Calculated properties

| Crystal | Symmetry | System | Method | Remark | Result |
|---|---|---|---|---|---|
| product complex of the gas-phase ligand exchange Ni(dmap)2 + SiH(CH3)3 → NiH(dmap) + Si(CH3)3(OCH(CH2N(CH3)2)(CH3)) | - | singlet; dmap: 1-dimethylamino-2-propoxide | PW6B95-D3(BJ)//ωB97X-D3(BJ) | not checked against measurements | enthalpy at 298 K relative to the separated reactants -36.8 kJ/mol |
| HfZrO4 | Pc | Al on Zr's site next to F on O's site, polar orthorhombic phase, Hf and Zr in alternate (001) planes, charge -1, spin 1/2, on the O site with 1 Hf and 2 Zr at a mean 2.11 Å, about C1 symmetry, nucleus: Hf with 7 O at 2.06 to 2.28 Å, 3.57 Å from the atom with the most spin | hybrid DFT (HSE06) | hardly checked against measurements for such a metal; the isotropic part lacks core polarization | principal ¹⁷⁷Hf hyperfine value (smallest in size) 8.65 MHz; principal ¹⁷⁷Hf hyperfine value (middle in size) 9.19 MHz; principal ¹⁷⁷Hf hyperfine value (largest in size) 10.1 MHz |
| clean InAs(111)B-2×2 | - | neutral C atom on As's site, 1.92 nm² cell | rev-vdW-DF2//r2SCAN+rVV10 | r2SCAN+rVV10 missed its lab check | segregation energy from the fifth atomic layer to an adatom's place (negative if favourable) -0.07 eV; segregation energy from the fifth atomic layer to the top atomic layer (a site that bears an adatom) (negative if favourable) 0.03 eV; segregation energy from the fifth atomic layer to the top atomic layer (a threefold site) (negative if favourable) 0.52 eV; segregation energy from the fifth atomic layer to the third atomic layer (negative if favourable) -0.22 eV |
| HNMe2 adsorbed on fluorinated bixbyite In2O3(111), with 10.1 F per nm² | - | adsorbed without dissociation, 0.56/nm² | r2SCAN+rVV10 | one of several forms of this termination | shortest bond from adsorbate N to surface In 2.29 Å; shortest hydrogen bond (N-H···F, from the adsorbate's H to the acceptor) 1.97 Å; largest change in C-N bond length on adsorption 0.031 Å; largest change in C-H bond length on adsorption -0.010 Å |
| 4H-SiC | P6$_{3}$mc, #186 | Cl at the C position, 4H polytype, charge +1, on the C site with 4 Si at 1.88 to 1.90 Å, atom: Cl with 4 Si at 2.25 to 2.62 Å, part of the defect | r2SCAN ΔSCF | such values missed their lab check, which had only other elements; the ground state's spin is unsure | core-level Cl 2p binding-energy shift (relative to Cl on C's site at charge +3) -1.14 eV; initial-state part of the Cl 2p shift (relative to Cl on C's site at charge +3) -1.17 eV; final-state (screening) part of the Cl 2p shift (relative to Cl on C's site at charge +3) 0.03 eV |
| aqueous oxidation of the Si-H bond of Si-H on the dimer of a nine-atom cage cut from Si(100) and capped with H (a cluster model of silicon) by peracetic acid | - | +3 explicit H2O, 1 M etchant, 1-step oxidation | ωB97M-V/SMD//B3LYP-D4 | this method missed its lab check | continuum solvation part of the Gibbs energy barrier at 25 °C -13.9 kJ/mol; zero-point part of the Gibbs energy barrier at 25 °C -2.0 kJ/mol; thermal enthalpy part of the Gibbs energy barrier at 25 °C 1.0 kJ/mol; entropic (-TΔS) part of the Gibbs energy barrier at 25 °C 54.9 kJ/mol |
| the third transition state in the aqueous cleavage of the Si-O bond of SiF3-OH by H3PO4 with H3O⁺ | - | 3 further explicit waters, etchant at 1 mol/L, its parts already together, associative path; at this point: Si-O breaks and H transfer | ωB97M-V/SMD//B3LYP-D4 | - | Si-O Wiberg bond order (bond to the leaving group) 0.18; intrinsic atomic orbital charge on the central Si 2.10 e; intrinsic atomic orbital charge on the leaving O -0.70 e |
| clean GaN(0001)-(2×2) with Ga adatoms | - | reaction NH2N(CH3)2(g) → NH2* + N(CH3)2* (dissociative adsorption; NH2 goes to the Ga rest atom and N(CH3)2 to the Ga adatom) at an adatom and the nearest rest atom (bare Ga and bare Ga), 1.05 nm² simulation cell | r2SCAN+rVV10 | - | N-Ga distance at the transition state (a bond that the reaction forms, shorter of two) 2.03 Å; N-Ga distance at the transition state (a bond that the reaction forms, longer of two) 2.08 Å; N-N distance at the transition state (a bond that the reaction breaks) 1.83 Å; lower bound on the transition state's imaginary frequency 858 cm-1 |
| amorphous InGaO_x (In/Ga = 1/5) | - | O atom (bonded to 3 In and 1 Ga; 2.68 Å from the defect) at interstitial H (charge -1; as H on metal; nearest metals Ga at 1.5 Å, In at 2.2 Å, Ga at 2.7 Å, Ga at 3.1 Å and Ga at 3.2 Å) | LAK on r2SCAN geometries | such values missed their lab check; a learned potential made the glass; usually not the lowest form at this charge | quadrupole coupling C_Q of ¹⁷O 2.86 MHz |
| (2×1) phase of H-covered Ge(001) | - | reaction SiH4(g) + H* → SiH3* + H2(g) (exchange with a surface group; the molecule's Si atom gives one of its own H atoms to the leaving group, and takes the surface's) at a surface Sn atom next to Ge, 2.56 nm² simulation cell | r2SCAN+rVV10 | - | zero-point correction to the activation barrier (from the adsorbed state) -0.13 eV; zero-point correction to the transition-state energy (relative to the separated reactants) -0.09 eV; zero-point correction to the adsorption energy before reaction 0.04 eV; zero-point correction to the reaction energy (from the separated reactants to the separated products) -0.08 eV |
| the reaction Ru(CO)* → Ru* + CO* on Al-terminated RuAl(100) precovered with 16.7 O per nm² | - | 1.07 nm² cell | rev-vdW-DF2 | this method missed its lab check on clean surfaces' barriers; the layer has a lower arrangement that the search missed; the surface itself rearranges; counts from the reactant's rearranged layer; the top may be too high, as its layer is in a higher form than the reactant's; only an estimate, as no saddle converged | energy of the transition state less that on the clean surface, both relative to the gas 0.68 eV |
| α-cristobalite SiO2(101) with 4.9 single silanols per nm² | - | N atom (in C8H21HfN2S; bonded to 2 C and Hf; one of 2 alike) of the adsorbed product of the step O-Hf(NEt2)3* + H2S → O-Hf(NEt2)2(SH)* + HNEt2 (earlier: Hf(NEt2)4 binds at O-H and loses NEt2 as HNEt2), coverage 0.61 per nm² | PBEsol ΔSCF on r2SCAN+rVV10 geometries | its lab check passed, but had no case like this; the product may have lower forms | core-level N 1s binding energy (from the vacuum level of the adsorbate-free surface, calibrated to one measured line) 402.80 eV |
| fluorinated m-ZrO$_{2}$($\bar{1}$11) with 18.0 F/nm² | - | ligand transfer F* + SiCl4 → Cl* + SiFCl3, which hands Cl to a top Zr atom (originally bonded to 5 F and 3 O; already with 1 Cl in place of as many F), in-plane supercell area: 1.33 nm2 | transition-state theory on RPBE//r2SCAN+rVV10 | r2SCAN+rVV10 missed its lab check on barriers; a higher saddle may lie on the way; the starting surface has a lower form; the surface is metastable, as it has a lower form | log10 of the rate of crossing the barrier in s⁻¹ (from the gas at 1 Torr, per free site, 150 °C) -30.5; log10 of the rate of crossing the barrier in s⁻¹ (from the gas at 1 Torr, per free site, 250 °C) -24.6; log10 of the rate of crossing the barrier in s⁻¹ (from the gas at 1 Torr, per free site, 350 °C) -20.6 |
| H interstitial defect in the vicinity of the monoclinic ZrO$_{2}$(001)/a-SiO$_{2}$ interface | - | 1.5 Å into a-SiO$_{2}$ from interface 1, 1 O neighbours at q = +1, 1 Si neighbours at q = -1, E$_{F}$ = E$_{VBM}$(m-ZrO$_{2}$), vs. H$_{2}$ molecules | hybrid DFT (HSE06) | one site in one model; includes a wider rearrangement of the stack; not converged with the cell's size; its depth differs with its charge; not checked against measurements | formation energy (charge +1) -4.09 eV |
| Si(001)-(2×1):H surface (termination intact outside the sites involved) | - | band of the bend of GeH bonded to Ge and two Si (2 modes per cell) at the reacting site after the step Ge2H6(g) → Ge2H5* + H* (at the two atoms of one dimer (bare Ge and bare Ge)), slab model with a cell area of 2.4 nm² | DFT-PBEsol | not checked against measurements; the product may have lower forms; rough, from few k-points | infrared intensity (per cell, summed over both in-plane directions) 650 km/mol |
| oxygen vacancy (V_O) in the vicinity of the HfO$_{2}$/Ge(001) interface | - | 0.4 Å into the amorphous HfO2 from interface 1, the upper (001) face of Ge against HfO2, at a site bonded to 2 Ge + 1 Hf | DFT (r2SCAN) | one site in one model; one charge is only metastable; a nearby site is lower; a lower state of another sort isn't counted; includes a wider rearrangement of the stack; a lower structure may be missing; a broken-symmetry spin state; the same calculation in HSE06 missed its lab check | transition level above valence band of Ge (+2/0) -0.29 eV |
| HfO$_{2}$ (polar orthorhombic, No. 29) doped with Sc on 3.12% of cation sites and H on 1.56% of anion sites | - | zero external stress, one special quasi-random Hf$_{31}$ScO$_{63}$H cell, domain-wall-free switching with interchange of the spacer and polar layers | r2SCAN+rVV10 | - | mean travel of the anions relative to the cations 0.568 Å; effective charge of an anion over its travel -1.93 e |
| amorphous oxide with a metal composition of In:Ga:Zn = 1:1:4 | - | In atom (with a share of the trapped electrons; neighbours O at 2.08, 2.15, 2.24, 2.41 and 2.48 Å; nearest metal Ga at 2.58 Å; 1.77 Å from the defect) at an O vacancy with one H 4.2 Å away (charge -1; as H on metal; the missing O was bonded to 1 In and 3 Zn; the metals nearest to the vacant site are Ga at 1.5 Å, In at 1.8 Å, Zn at 2.5 Å, Zn at 2.6 Å and Zn at 3.3 Å) | LAK on r2SCAN geometries | such values missed their lab check, which had only other elements; a learned potential made the glass; metals trap two of the electrons, and in HSE06 such forms are almost never as stable as charge +1 | quadrupole coupling C_Q of ¹¹⁵In 340 MHz; field-gradient asymmetry η 0.89 |
| gaseous ZrClBr | - | name: bromochlorozirconium | binary-encounter-Bethe (BEB) theory on G0W0 levels//ωB97X-D3(BJ) | not checked against measurements | peak total electron-impact ionization cross section 13.4 Å²; electron energy at the peak of the ionization cross section 60 eV |
| Si$_{2}$N$_{2}$O | Cmc2$_{1}$, #36 | Co at the Si position, charge +1, spin 3, about C1 symmetry, nucleus: N with 2 Si at 1.75 to 1.76 Å and 1 Co at 1.91 Å, 1.91 Å from the atom with the most spin | PBEsol on HSE06 geometries | not a gapped ground state in this method | isotropic ¹⁴N hyperfine coupling a 8.63 MHz; axial ¹⁴N hyperfine coupling b (A∥ = a + 2b) 2.44 MHz; quadrupole coupling eQVzz/h of ¹⁴N 0.84 MHz; net spin on the atom (in its Voronoi cell) 0.603 electrons |
| non-crystalline Ta$_{2}$O$_{5}$ carrying 4.7 OH per nm² of surface | - | surface O atom (bonded to H and Ta, and to Al of the adsorbate; 2.2 Å below the adsorbate-free surface's top heavy atom) beside the adsorbed product of the step O-AlEt2* + H2O → O-AlEt(OH)* + C2H6 (earlier: AlEt3 monomer binds at O-H and loses Et as C2H6), surface coverage 0.79 nm⁻² | r2SCAN on r2SCAN+rVV10 geometries | one small patch, and a learned potential made the glass; the surface is metastable, as it has a lower form; the product may have lower forms | Bader charge of O (ground state) -1.42 e; Bader charge of O (with the core hole, counting its charge) -1.01 e |
| β-ZrF$_{4}$ (100) surface | - | ligand transfer F* + GaCl3 → Cl* + GaFCl2, which hands Cl to a top Zr atom (originally bonded to 6 F), in-plane supercell area: 1.54 nm2 | ωB97M-V//r2SCAN+rVV10 | r2SCAN+rVV10 missed its lab check on barriers; a higher saddle may lie on the way | activation barrier (from the adsorbed state) 0.48 eV; transition-state energy (relative to the separated reactants) -0.81 eV; reverse barrier (from the adsorbed products) 0.09 eV; overall barrier (largest rise from any state to a later one, desorption included) 1.93 eV |
| extra Sr atom in porous organosilicate glass (SiCOH) with two methyl groups to three Si | - | q = 0, average of the lowest-energy sites of the cells | DFT (r2SCAN) | not checked against measurements; the glass is a bond-switching model | solution energy (against bulk Sr) 0.07 eV; solution energy (against a free Sr atom) -1.75 eV |
| Cl interstitial in amorphous In-Ga-Zn-O (In:Ga:Zn = 10:1:1) | - | - | HSE06 (relaxed in HSE06) | a learned potential made the glass; not checked against measurements; a lower hop is often missed; one hop doesn't show how mobile it is | standard deviation over sites of the lowest single-hop barrier (charge -1, Cl moves to another place) 0.63 eV |
| YAG (Y3Al5O12) | Ia-3d | C on O's site | DD-RSH-CAM | this charge state isn't settled | distance from the C atom to its nearest neighbour, O (charge +6) 1.23 Å; displacement of the C atom from the lattice site (charge +6) 2.64 Å |
| RuCp2 adsorbed on bare Re(0001) | - | coverage 0.95 per nm², intact | vdW-DF2 | partly dissociated, with a bond stretched by over 18%; at best metastable, as a reacted form is lower in r2SCAN+rVV10 | shortest bond from adsorbate Ru to surface Re 2.61 Å |
| hydrogen-passivated Si$_{0.5}$Ge$_{0.5}$(100)-2×1 surface with a single H bonded to every dimer atom | - | etch step (*Si)2Si(OH)2 + H2O(g) + H2O(g) → (*Si)Si(OH)3 + *SiH + H2O(g) (H2O breaking the Si-Si back bond, with a second H2O as the proton's relay; once the site has reacted with 1 H2O), reacting Si initially bonded to two O (1.64, 1.65 Å) and two Si (2.36, 2.36 Å), breaking the 2.36 Å bond, cell area 1.22 nm² | r2SCAN+rVV10 | not checked against measurements; one random arrangement of the alloy | co-adsorption energy of both molecules before reaction (negative if bound) -1.11 eV; reaction energy (from the separated reactants to the separated products) -0.87 eV; reaction energy (from the separated reactants to the separated products, at the best site found) -0.94 eV; reaction energy (from the separated reactants to the adsorbed products, before desorption) -1.22 eV; desorption energy of the gaseous product 0.35 eV |
| bare Mo(110) slab | - | C atom (bonded to 3 H and C; one of 6 alike) of intact adsorbed SiH2(NHtBu)2, surface coverage 0.65 nm⁻² | PBEsol ΔSCF on r2SCAN+rVV10 geometries | not checked against measurements; at best metastable, as a reacted form is lower | core-level C 1s binding-energy shift (relative to C bonded to 3 H and C in gaseous SiH2(NHtBu)2, after adding the adsorbate-free surface's work function) -0.83 eV |
| reaction Rh(CH2CHCH2)3(g) + Al(CH3)3(g) → RhAl(s) + 5/2 CH3CHCH2(g) + 9/4 C2H4(g) | - | - | ωB97M(2) with measured sublimation enthalpies and rev-vdW-DF2's formation energy of the solid | the same calculation in ωB97M-V missed its lab check | reaction enthalpy at 298 K -2.00 eV |
| wet-etch step in which aqueous OH⁻ and N(CH$_{3}$)$_{4}$⁺ together break the Ge-Si bond of the SiGe model GeH(OH)$_{2}$-SiH$_{3}$ | - | microsolvated by 3 additional H2O, c(preassociated etchant) = 1 mol/L, associative path | r2SCAN-D4/SMD//B3LYP-D4 | this method missed its lab check; the change with temperature is unreliable; ωB97M-V's barriers for Ge and SiGe are far above those from measured etch rates | log10 of the Eyring rate per bond in s⁻¹ (80 °C, 1 mol/L of preassociated etchant) 0.3 |
| GaP | - | Zn-Zn pair (Zn$_{Ga}$–Zn$_{Ga}$), charge -1, spin 1/2, about C2v symmetry, nucleus: P with 2 Ga at 2.32 Å and 2 Zn at 2.39 Å, with the most spin | PBEsol on HSE06 geometries | probably depends on the cell's size | net spin on the atom (in its Voronoi cell) 0.139 electrons |
| InP (space group F-43m) doped with 6.1×10²⁰ cm⁻³ As occupying 3.12% of the P sublattice | - | neutral dopants in a periodic supercell, lattice constants fixed at the undoped r2SCAN+rVV10 values, without SOC | LAK on r2SCAN geometries | not checked against measurements | dopant scattering potential for electrons (rms matrix element times cell volume, between states 0.93 Å⁻¹ apart and 0.90 eV from the band edge) 14 eV Å³ |